B at the (11-22)[1-100] symmetric tilt grain boundary in hcp Ru, interstitial, 4.23 solute atoms per nm² | r²SCAN | nearest-neighbour B–Ru spacing (minimum) 2.10 angstrom | Bader charge on the boron solute -0.10 e | solute-induced expansion normal to the boundary (relative to the clean boundary) 0.15 angstrom